Simulation summary

Task: estimate the r²SCAN result for CaBe2(BO3)2 in P-1.
Answer: net spin moment 0.00 μ_B/atom

Q: What does r²SCAN give for Ca5Pt2Bi in I4/mcm?
A: The average volume per atom is 28.2 Å^3/atom.

Task: estimate the HSE result for InGaS2 in Pmn21.
Answer: calculated band gap 2.78 eV

Task: estimate the r²SCAN result for K2Li4Te3 in P4/nmm.
Answer: bulk elastic modulus 23 GPa